Computed values

r2SCAN + T-matrix and Boltzmann transport gives P incorporated on the Be sublattice in bromellite (beryllia) (+1 charge state, 1 × 10²⁰ defects per cm³, excluding scattering by free carriers, isotropic average) (remark: this method missed its lab check on dopants that give free carriers; the defect's scattering is probably a little low) a lattice thermal conductivity at 300 K (free paths limited by boundaries to 20 nm) of 38.5 W/(m K), a lattice thermal conductivity at 300 K (free paths limited by boundaries to 100 nm) of 71.8 W/(m K) and a lattice thermal conductivity at 300 K (free paths limited by boundaries to 1000 nm) of 97.5 W/(m K).
PBEsol (partly with r2SCAN force constants) + T-matrix and Boltzmann transport predicts that Ba incorporated on the In sublattice in indium gallium zinc oxide (No. 160) (ordered cell, q = -1, no phonon-electron scattering, n$_{def}$ = 1e20 cm⁻³, isotropic average) (remark: the same calculation in r2SCAN missed its lab check on dopants that give free carriers; the defect's scattering is probably a little low; the real, disordered material conducts heat much less well) has a lattice thermal conductivity at 300 K (with only the defect's force-constant change) of 19.2 W/(m K).
r2SCAN + T-matrix and Boltzmann transport predicts that Ag incorporated on the Zn sublattice in wurtzite zinc(II) oxide (No. 186) (charge state -1, free-carrier scattering neglected, directionally averaged) (remark: this method missed its lab check on dopants that give free carriers; the defect's scattering is probably a little low; rough, as an atom is too loosely held to be harmonic) has a lattice thermal conductivity at 300 K (1e17 defects/cm³) of 48.0 W/(m K), a lattice thermal conductivity at 300 K (1e18 defects/cm³) of 47.3 W/(m K), a lattice thermal conductivity at 300 K (1e19 defects/cm³) of 42.5 W/(m K), a lattice thermal conductivity at 300 K (1e20 defects/cm³) of 26.8 W/(m K) and a lattice thermal conductivity at 300 K (1e21 defects/cm³) of 9.70 W/(m K).
HSE06 (partly with r2SCAN force constants) + T-matrix and Boltzmann transport gives Mn on Ga's site in wurtzite GaN (P63mc) (charge +2, 2 unpaired electrons, no free-carrier scattering, 1e20 defects/cm³, averaged over directions) (remark: the same calculation in r2SCAN missed its lab check on dopants that give free carriers; leaves out scattering by the defect's spin or reorientation; the change in the bonds probably reaches beyond the atoms calculated; from a small supercell, whose images affect the defect strongly) a lattice thermal conductivity at 300 K (with only the defect's mass change) of 220 W/(m K).
PBEsol (partly with r2SCAN force constants) + T-matrix and Boltzmann transport gives Rh incorporated on the Si sublattice in beta-silicon nitride (No. 176) (+1 charge state, 1 × 10²⁰ defects per cm³, excluding scattering by free carriers, isotropic average) (remark: the same calculation in r2SCAN missed its lab check on dopants that give free carriers; the defect's scattering is probably a little low; may not be converged in the phonon mesh; this method makes the pure crystal's conductivity far too high) a lattice thermal conductivity at 300 K (free paths limited by boundaries to 20 nm) of 15.2 W/(m K), a lattice thermal conductivity at 300 K (free paths limited by boundaries to 100 nm) of 25.1 W/(m K) and a lattice thermal conductivity at 300 K (free paths limited by boundaries to 1000 nm) of 35.7 W/(m K).
PBEsol (partly with r2SCAN force constants) + T-matrix and Boltzmann transport predicts that Ir incorporated on the Al sublattice in wurtzite aluminum nitride (No. 186) (defect conc. 1E20/cm3, q = -1, 3 unpaired e⁻, directional avg., excl. free-carrier scattering) (remark: the same calculation in r2SCAN missed its lab check on dopants that give free carriers; the defect's scattering is probably a little low; leaves out scattering by the defect's spin or reorientation) has a lattice thermal conductivity at 300 K (free paths limited by boundaries to 20 nm) of 27.1 W/(m K), a lattice thermal conductivity at 300 K (free paths limited by boundaries to 100 nm) of 54.5 W/(m K) and a lattice thermal conductivity at 300 K (free paths limited by boundaries to 1000 nm) of 81.6 W/(m K).
HSE06 (partly with r2SCAN force constants) + T-matrix and Boltzmann transport predicts that the Cr interstitial in 4H-silicon carbide (4H structure, +1 charge state, spin moment 1 μB, carrier scattering excluded, n$_{def}$ = 1×10²⁰ cm⁻³, isotropic average) (remark: the same calculation in r2SCAN missed its lab check on dopants that give free carriers; the defect's scattering is probably a little low; leaves out scattering by the defect's spin or reorientation) has a lattice thermal conductivity at 300 K (with only the defect's force-constant change, as if it had no mass) of 347 W/(m K).
PBEsol (partly with r2SCAN force constants) + T-matrix and Boltzmann transport gives I on Si's site in diamond cubic Si (Fd-3m) (charge +2, 1 unpaired electron, no free-carrier scattering) (remark: the same calculation in r2SCAN missed its lab check on dopants that give free carriers; leaves out scattering by the defect's spin or reorientation; rough, as it's largely extrapolated to long waves; from a small supercell, whose images affect the defect strongly) a lattice thermal conductivity at 300 K (1e21 defects/cm³) of 15.4 W/(m K).
r2SCAN + T-matrix and Boltzmann transport predicts that Sb on Zn's site in ZnTe (F-43m) (charge +1, no free-carrier scattering) (remark: this method missed its lab check on dopants that give free carriers; the defect's scattering is probably a little low) has a lattice thermal conductivity at 300 K (1e17 defects/cm³) of 17.9 W/(m K), a lattice thermal conductivity at 300 K (1e18 defects/cm³) of 16.5 W/(m K), a lattice thermal conductivity at 300 K (1e19 defects/cm³) of 12.5 W/(m K), a lattice thermal conductivity at 300 K (1e20 defects/cm³) of 7.42 W/(m K) and a lattice thermal conductivity at 300 K (1e21 defects/cm³) of 3.00 W/(m K).
PBEsol (partly with r2SCAN force constants) + T-matrix and Boltzmann transport predicts that C on In's site in wurtzite InN (P63mc) (charge +1, C relaxed off the site, no free-carrier scattering, 1e20 defects/cm³, averaged over directions) (remark: the same calculation in r2SCAN missed its lab check on dopants that give free carriers; the defect's scattering is probably a little low; from a small supercell, whose images affect the defect strongly; the host's gap nearly or wholly closes in this functional) has a lattice thermal conductivity at 300 K (with only the defect's force-constant change) of 24.8 W/(m K).
PBEsol (partly with r2SCAN force constants) + T-matrix and Boltzmann transport gives B incorporated on the Hf sublattice in monoclinic hafnia (charge +3, B relaxed off-site like an interstitial beside a vacancy, free carriers not scattering phonons, 1e20 cm⁻³ defects, axes labelled so that a < b < c) (remark: the same calculation in r2SCAN missed its lab check on dopants that give free carriers; the defect's scattering is probably a little low; the host's anharmonic force constants fit less well than usual) a lattice thermal conductivity at 300 K (along a) of 9.32 W/(m K), a lattice thermal conductivity at 300 K (along b) of 10.2 W/(m K) and a lattice thermal conductivity at 300 K (perpendicular to a and b) of 8.17 W/(m K).
HSE06 (partly with r2SCAN force constants) + T-matrix and Boltzmann transport predicts that P incorporated on the O sublattice in alpha-gallium(III) oxide (No. 167) (q = +5, P relaxed off-site to a vacancy–interstitial-like geometry, no electron–phonon scattering, defect density 1e20 cm⁻³, isotropic average) (remark: the same calculation in r2SCAN missed its lab check on dopants that give free carriers; the defect's scattering is probably a little low) has a lattice thermal conductivity at 300 K (free paths limited by boundaries to 20 nm) of 4.19 W/(m K), a lattice thermal conductivity at 300 K (free paths limited by boundaries to 100 nm) of 5.53 W/(m K) and a lattice thermal conductivity at 300 K (free paths limited by boundaries to 1000 nm) of 7.54 W/(m K).
r2SCAN + T-matrix and Boltzmann transport gives the Ni interstitial in cubic boron phosphide (net charge: +1, unpaired electrons: 1, free-carrier scattering omitted) (remark: this method missed its lab check on dopants that give free carriers; leaves out scattering by the defect's spin or reorientation; sensitive to a small gap between the defect's levels) a lattice thermal conductivity at 300 K (1e17 defects/cm³) of 468 W/(m K), a lattice thermal conductivity at 300 K (1e18 defects/cm³) of 437 W/(m K), a lattice thermal conductivity at 300 K (1e19 defects/cm³) of 329 W/(m K), a lattice thermal conductivity at 300 K (1e20 defects/cm³) of 162 W/(m K) and a lattice thermal conductivity at 300 K (1e21 defects/cm³) of 49.0 W/(m K).
HSE06 (partly with r2SCAN force constants) + T-matrix and Boltzmann transport gives the Fe interstitial in rutile stannic oxide (defect conc. 1E20/cm3, q = +2, 4 unpaired e⁻, directional avg., excl. free-carrier scattering) (remark: the same calculation in r2SCAN missed its lab check on dopants that give free carriers; the defect's scattering is probably a little low; leaves out scattering by the defect's spin or reorientation) a lattice thermal conductivity at 300 K (free paths limited by boundaries to 20 nm) of 9.41 W/(m K), a lattice thermal conductivity at 300 K (free paths limited by boundaries to 100 nm) of 15.8 W/(m K) and a lattice thermal conductivity at 300 K (free paths limited by boundaries to 1000 nm) of 24.0 W/(m K).
PBEsol (partly with r2SCAN force constants) + T-matrix and Boltzmann transport predicts that Co on Si's site in zinc-blende GeSi (F-43m) (ordered model, neutral, 1 unpaired electron) (remark: the same calculation in r2SCAN missed its lab check; leaves out scattering by the defect's spin or reorientation; rough, as it's largely extrapolated to long waves; rough, as its electronic state depends on the k-points; the real, disordered material conducts heat much less well) has a lattice thermal conductivity at 300 K (1e21 defects/cm³) of 10.4 W/(m K).
r2SCAN + T-matrix and Boltzmann transport gives the Na interstitial in magnesia (No. 225) (1×10²⁰ cm⁻³ of defects in the +1 charge state, neglecting phonon-carrier scattering) (remark: this method missed its lab check on dopants that give free carriers; the defect's scattering is probably a little low; may not be converged in the phonon mesh) a lattice thermal conductivity at 300 K (free paths limited by boundaries to 20 nm) of 14.5 W/(m K), a lattice thermal conductivity at 300 K (free paths limited by boundaries to 100 nm) of 21.4 W/(m K) and a lattice thermal conductivity at 300 K (free paths limited by boundaries to 1000 nm) of 27.4 W/(m K).